1. isolated slab with 6 metal-atom layers built from bulk ferroelectric Pca21 Hf0.5Zr0.5O2 in the (010) orientation, polar axis c, Hf and Zr in alternate planes, in-plane lattice relaxed, with areas as cut, bare: HSE06 on r2SCAN+rVV10 geometries (remark: not checked against measurements) surface energy (mean of both faces) 1.81 J/m², energy relative to the bulk monoclinic (P21/c) phase 566.1 meV per cation, energy of the crystal that it was cut from relative to the bulk monoclinic (P21/c) phase 66.5 meV per cation, magnitude of the difference between its faces' vacuum levels 0.00 eV
2. gas-phase dissociative ionization e⁻ + Si(OMe)3(OCH2CF3) → Si(OMe)3⁺ + OCH2CF3 + 2 e⁻: B2GP-PLYP-D3(BJ)//ωB97X-D3(BJ) (remark: not checked against measurements) thermochemical threshold energy at 0 K 11.41 eV
3. CH2CHC(O)CHCHCHC adsorbed on Rh(111): r2SCAN+rVV10//rev-vdW-DF2 (remark: the same calculation in rev-vdW-DF2 missed its lab check; the slab's lower magnetic state isn't used) formation energy (against CH4(g), H2O(g) and H2(g)) 6.80 eV
4. CHD* on Mo(111), chd: 1,3-cyclohexadiene: rev-vdW-DF2 (remark: this method missed its lab check) adsorption energy (negative if bound) -2.48 eV, formation energy (against CH4(g) and H2(g)) 4.07 eV
5. aluminium in Fm-3m, #225, cleavage along a (111) plane decorated with H interstitials, hydrogen sheet concentration 14.52/nm², equivalent to 1 in each primitive planar cell, neutral supercell, split at an interlayer distance of 2.30 Å: PBEsol on rescaled r2SCAN geometries (remark: not checked against measurements; the guests by themselves already part the crystal) change in the rigid work of separation per H atom (from the pure crystal's) -0.02 eV, peak traction (in rigid separation, estimated at r2SCAN's peak opening) 15.6 GPa, relative change in the peak traction (from the pure crystal's, estimated at r2SCAN's peak opening) 28.7 %
6. corundum (aluminum(III) oxide), phosphorus incorporated on the aluminum sublattice, charge 0, atom: O with 3 Al at 1.78 to 1.92 Å, 2.4 Å from the defect: HSE06 ΔSCF on r2SCAN geometries (remark: such values missed their lab check) core-level O 1s binding-energy shift (relative to the perfect crystal) -1.09 eV
7. beta-trisilicon tetranitride in P63/m, #176, sulfur incorporated on the nitrogen sublattice, N site, CN = 3 (Si), d_avg = 1.74 Å, M = 1 μB (q = -2), 0 μB (q = -3), metastable at q = -3: hybrid DFT (HSE06) (remark: it has rearranged away from the named sites; one charge is never the lowest (negative U); such values missed their lab check) emission width at 0 K (hole capture at charge -3) 0.55 eV
8. C2H2 adsorbed on the clean Co(0001) surface, 1.19 intact molecules per nm²: r2SCAN+rVV10 deformation energy of the surface 0.15 eV, deformation energy of the adsorbate 3.00 eV, interaction energy of the deformed adsorbate and surface -6.26 eV, nonlocal dispersion term of the adsorption energy -0.28 eV, zero-point energy change on adsorption 0.05 eV, highest harmonic wavenumber of the adsorbate 3071 cm-1
9. adsorbed CHC on CoSi(100) (mixed Co/Si termination, 13.7 Si/nm² preadsorbed), slab area 1.17 × 10⁻¹⁴ cm² per cell: optB88-vdW//rev-vdW-DF2 (remark: the same calculation in rev-vdW-DF2 missed its lab check on clean surfaces) formation energy (against CH4(g) and H2(g)) 3.02 eV, change in adsorption energy from the clean surface (positive if weaker) -0.20 eV
10. Si-doped m-Hf0.5Zr0.5O2 (P21/c), 6.25 cat% Si, in-plane lattice fixed to the polar phase's (001) plane at -2% biaxial strain, most stable orientation of this phase, one Hf15Zr15Si2O64 special quasirandom structure: DFT (PBEsol) (remark: not checked against measurements; the monoclinic phase is strongly distorted) energy relative to the polar Pca21 film -37.4 meV per formula unit
11. self-trapped holes (a peroxide at charge +2) in amorphous In-Ga-Zn oxide (In:Ga:Zn = 1:2:1), on atoms within a few Å of an O site at the top of the valence band, originally bonded to Ga at 1.88 Å, Zn at 1.95 Å, Zn at 2.00 Å, Zn at 2.08 Å: HISS (remark: a learned potential made the glass; not checked against measurements, and a related check on crystals missed; one site in one model) transition level below conduction band (+2/0) 2.01 eV, transition level above valence band (+2/0) 1.57 eV
12. w-Al0.67Sc0.33N:B with B at 8.33% of cation sites, (0001) film, +3% biaxial strain, one Al28Sc16B4N48 SQS, single-domain: r2SCAN+rVV10 (remark: this method missed its lab check; functionals disagree widely) piezoelectric constant d33,f of a clamped film (along its normal) 23.82 pm/V
13. clean Cu(111), surface Cu atom (bonded to 9 Cu, and to Cl and Mo of the adsorbate; level with the adsorbate-free surface's top heavy atom; one of 2 alike) beside reacted MoOCl4 (split into Cl3MoO (on Cu) and Cl (on Cu)), 1.14 nm⁻² coverage: r2SCAN ΔSCF on r2SCAN+rVV10 geometries (remark: its lab check passed, but had no case like this; other products may be lower) core-level Cu 2p3/2 binding energy (from the Fermi level, calibrated to one measured line) 932.60 eV, core-level Cu 2p3/2 binding-energy shift (relative to the substrate's own line) -0.20 eV, initial-state part of the Cu 2p3/2 shift (relative to the substrate's own line) -0.30 eV, final-state (screening) part of the Cu 2p3/2 shift (relative to the substrate's own line) 0.10 eV
14. pristine Si(001)(2×1), band of the P-H stretch of PH2 bonded to Si (2 modes per cell) at the reacting site after the step PH3(g) → PH2* + H* (at the two atoms of one dimer (bare Si and bare Ge)), computational cell 2.4 nm² in area: DFT (PBEsol) (remark: the product may have lower forms) harmonic wavenumber (intensity-weighted mean) 2269 cm-1
15. cluster of 4 copper atoms on the ruthenium (0001) surface with a quarter monolayer of oxygen ordered (2×2) in hcp hollow sites, most stable cluster geometry obtained, surface reaction not included: r2SCAN+rVV10 (remark: this method missed its lab check; rests on an intact structure that is metastable against reacting with the surface; the slab's magnetism may be an artefact) binding energy per atom against isolated adatoms (positive if bound) 0.40 eV, energy to detach one atom as an isolated adatom 0.45 eV, energy per atom relative to the bulk metal 0.58 eV, binding energy per atom against free atoms (positive if bound) 3.56 eV, energy to split into adsorbed clusters of 2 and 2 atoms 0.85 eV
16. SiHBr(a) → SiH(a) + Br(a) on the Si-terminated (110) face of Mo3Si: rev-vdW-DF2 (remark: not checked against measurements) reaction energy (each species adsorbed separately) -0.09 eV
17. Ti(HCl)(NH2)Cp adsorbed on N/Ti-terminated TiN(100): r2SCAN+rVV10//rev-vdW-DF2 (remark: the same calculation in rev-vdW-DF2 missed its lab check; some starts fell apart, so it may be short-lived) formation energy (against Ti(s), CH4(g), HCl(g), NH3(g) and H2(g)) 5.04 eV
18. GaP in F-43m, Zn on Ga's site at the Ga core of the 90° Shockley partial, Burgers vector 1/6⟨112⟩, line along ⟨110⟩, glide plane (111), core structure: glide set, with the double-period reconstruction, one defect per 15.4 Å of line: HSE06 on r2SCAN geometries (remark: not checked against measurements) most stable charge state (at the core, Fermi level at mid-gap) 1 e, most stable charge state (in the bulk, Fermi level at mid-gap) -1 e
19. gaseous IrOBr, name: bromooxoiridium: ωB97M-V without VV10//ωB97X-D3(BJ) (remark: not checked against measurements) mean static electronic polarizability 9.47 Å³
20. w-AlN:Sc with Sc at 33.3% of cation sites, cell and ions relaxed to zero stress, one Al32Sc16N48 SQS cell, single ferroelectric domain: DFT (r2SCAN) elastic constant C11 313 GPa, elastic constant C12 147 GPa, elastic constant C13 131 GPa, elastic constant C33 213 GPa, elastic constant C44 103 GPa
21. amorphous InGaZnO_x (In/Ga/Zn molar ratio 10/1/1), O atom (neighbours Ga at 1.88 Å (which has 4 O), In at 2.14 Å (5 O), In at 2.40 Å (6 O)), quenched structure 4, no defects: DFT (r2SCAN) (remark: not checked against measurements; a learned potential made the glass) initial-state O 1s binding-energy shift (relative to its element's mean in the defect-free film) 0.11 eV
22. iridium in Fm-3m, #225, freestanding 1.11 nm thick membrane with (111) surface orientation, made, 5-atomic-layer slab, ordered N adsorption on the top side at a coverage of 7.8 × 10¹⁴ atoms/cm²: DFT (r2SCAN) (remark: the adsorbed layer is unstable against desorbing as molecules) density of states at the Fermi level (per atom of the conductor) 1.17 states/(eV atom)
23. non-crystalline Al2O3 layer over a non-crystalline InGa3Zn2O8 underlayer, Ga atom (bonded to 4 O at 1.86 to 1.93 Å; 2.0 Å from the defect's centre; 0.9 Å into the amorphous Al2O3 from the interface) at an O vacancy with added 2 H (charge +2; 0.9 Å into the amorphous InGa3Zn2O8 from the interface) in a stack: PBEsol ΔSCF on HSE06 geometries (remark: atoms' shifts narrowly missed their lab check; one small model of the interface; includes a wider rearrangement of the stack) core-level Ga 2p binding-energy shift (relative to the same atom without the defect) 0.27 eV, initial-state part of the Ga 2p shift (relative to the same atom without the defect) 0.33 eV, final-state (screening) part of the Ga 2p shift (relative to the same atom without the defect) -0.06 eV
24. intermediate species in the vapor-phase ligand exchange of ZnCl2 with AlI3 producing ZnClI and AlClI2, singlet, with both the reactant and the product bonds: PW6B95-D3(BJ)//ωB97X-D3(BJ) (remark: not checked against measurements) enthalpy at 298 K relative to the separated reactants -137.2 kJ/mol